Simulation summary

Crystal, Space group, System, Functional, Remark, Result, experimental value
marcasite-type FeSe2, "Pnnm, No. 58", "substitutional Ir impurity at the Fe site (IrFe), 1 out of 8", PBE, doubtful: it includes the strain energy of another functional's geometry, substitution energy 0.25 eV, -
rock-salt LiCl, "Fm-3m, No. 225", -, PBE, -, heat of formation -1.85 eV/atom, "formation enthalpy = -97.7 kcal/mol, or -2.12 eV/atom (single crystal, 298 K)"
Cd2TeS, P-4m2, -, Stillinger-Weber (force field), -, arithmetic mean of the Voigt and Reuss shear moduli 26.37 GPa; Young's modulus (Voigt–Reuss–Hill average) 67.06 GPa; enthalpy of mixing ΔH_mix from the F-43m end members CdTe and CdS 37.15 meV atom⁻¹; Poisson's ratio (Hill) 0.272; polycrystalline P-wave velocity 3.917 km/s; polycrystalline shear wave velocity 2.194 km/s, -
PtAgCuIn, "Pmmm, No. 47", "substitutional Zn impurity at the Pt site (ZnPt), dopant: Zn, 25%", vdW-DF-cx, "doubtful: the k-mesh, or the interpolation on it, may be too coarse", density of electronic states g(E) within roughly 0.4 eV on either side of the Fermi level 0.326 states/eV per atom, -
ordered In0.75Ga0.25P0.5As0.5, "Cm, No. 8", "(010) slab, 4.2 Å thick film", HSE06@PBE, -, electron affinity 3.36 eV, -
TaN, -, "(11-20) slab, about 9 Å thick, with molybdenum in place of the outermost tantalum", PBE, -, calculated Eg 0.00 eV, -
Ba2PbHfO6, "Fm-3m, No. 225", "substitutional Sb impurity at the Pb site (SbPb), 1 out of 4", PET-MAD-S 1.6+D3(BJ) (machine-learned potential), -, substitution energy -2.30 eV, -
SiO2, "C2, No. 5", "substitutional N impurity at the O site (NO) (site 5 of 5), 1 out of 24", PBEsol, -, unit cell dimension a 6.878 Å; b 7.648 Å; lattice parameter c 6.818 Å; mean dopant-site bond length (CN = 2) 1.678 Å; ΔV_atom/V_atom 0.720 %, -
trigonal LiNbO3, -, -, PBEsol, -, highest Γ-point phonon frequency of the simulation cell 877.0 cm-1, -
ordered Sc0.4In0.2Al0.4N, "R3m, No. 160", "neutral Al on the In site (AlIn), 40-atom supercell, referenced to the pure elements", r²SCAN, doubtful: it includes the strain energy of another functional's geometry, formation energy E_f -2.79 eV, -
ordered Hf0.5Ti0.5GeTe4, "Cm, No. 8", "2D slab, 2-layer", rVV10, -, electron affinity 4.45 eV, -
SrPb2F6, "P-3m1, No. 164", -, PBE, -, average volume per atom 17.8 Å^3/atom, -
SnO2, "P3121, No. 152", "(10-10) slab, 10.6 Å thick film", PBE0@PBE, -, ionization energy 9.41 eV, SnO2 (P42/mnm): ionisation energy = 7.9 eV (valence band maximum relative to vacuum)
ScGe2SbTe5, "P3m1, No. 156", -, r2SCAN+rVV10, -, unit cell dimension a 4.199 Å; lattice parameter c 17.06 Å, -
Pd, -, "(111) slab, 13.4 Å thick film", WC, -, density of electronic states g(E) within roughly 0.2 eV on either side of the Fermi level 2.215 states/eV per atom, -
TiMoS4, "P-6m2, No. 187", "substitutional Se impurity at the S site (SeS) (next to 3 Mo), 1 out of 16", TPSS, -, density of electronic states g(E) within roughly 0.4 eV on either side of the Fermi level 0.229 states/eV per atom, -